Calculated properties

one K atom on a free-standing h-BN monolayer with a four-atom vacancy (one N atom plus its three nearest neighbors removed) (at the top of the penetration barrier) was studied in r²SCAN+rVV10, where its deformation energy of the sheet equals 0.27 eV.

Hf adatom on pristine freestanding monolayer h-BN (at the top of the penetration barrier) was studied in r²SCAN+rVV10, where its deformation energy of the sheet equals 14.16 eV.

Within r²SCAN+rVV10, one Hf atom on free-standing monolayer 1H-WS2 with one S vacancy in the upper face (at the transition state for passing through) is found to have a deformation energy of the sheet of 8.27 eV.

single Ir atom on freestanding 1H-WSe₂ monolayer with one Se vacancy in the top Se layer (at the top of the penetration barrier) was studied in r²SCAN+rVV10, where its deformation energy of the sheet equals 2.87 eV.

single Ga atom on freestanding pristine monolayer MoTe₂ in the 1H phase (at the top of the penetration barrier) was studied in r²SCAN+rVV10, where its deformation energy of the sheet equals 3.14 eV.

Within r²SCAN+rVV10, W adatom on free-standing single-layer hexagonal BN with a four-atom vacancy (one N plus its three nearest neighbours) and 6 O-substituted rim atoms (at the top of the penetration barrier) is found to have a deformation energy of the sheet of 0.07 eV.

Au adatom on a free-standing 1H-WSe₂ monolayer with a nearest-neighbour Se divacancy in the top layer (at the top of the penetration barrier) was studied in r²SCAN+rVV10, where its deformation energy of the sheet equals 4.76 eV.

one He atom on free-standing graphene with a divacancy (at the top of the permeation barrier) was studied in r²SCAN+rVV10, where its deformation energy of the sheet equals 0.38 eV and its net spin moment equals 0.00 μB.

one Mg atom on free-standing monolayer h-BN with a single N vacancy (at the transition state for passing through) was studied in r²SCAN+rVV10, where its deformation energy of the sheet equals 6.66 eV.

single Sn atom on freestanding 1H-MoS₂ monolayer with one S vacancy in the top S layer (at the top of the penetration barrier) was studied in r²SCAN+rVV10, where its deformation energy of the sheet equals 8.60 eV.

isolated Ca atom on substrate-free single-layer h-BN with a 21.8° misorientation tilt boundary of pentagons and heptagons having homonuclear B-B bonds (at the top of the penetration barrier) was studied in r²SCAN+rVV10, where its deformation energy of the sheet equals 8.97 eV.

Within r²SCAN+rVV10, one Sb atom on free-standing pristine monolayer h-BN (at the transition state for passing through) is found to have a deformation energy of the sheet of 12.43 eV.

one indium atom on an unsupported, defect-free monolayer of 1T-HfSe₂ (at the top of the penetration barrier) was studied in r²SCAN+rVV10, where its deformation energy of the sheet equals 5.40 eV.

one nickel atom on an unsupported, defect-free monolayer of 1T-HfSe₂ (at the top of the penetration barrier) was studied in r²SCAN+rVV10, where its deformation energy of the sheet equals 1.83 eV.

Within r²SCAN+rVV10, one K atom on free-standing monolayer 1H-MoS2 with a 21.8° tilt boundary of pentagons and heptagons, with Mo-Mo bonds (at the transition state for passing through) is found to have a deformation energy of the sheet of 2.45 eV.

Within r²SCAN+rVV10, single Sc atom on free-standing monolayer 1H-MoSe₂ with a V_MoSe6 vacancy complex (one Mo and its six Se neighbours missing) (at the top of the penetration barrier) is found to have a deformation energy of the sheet of 1.22 eV.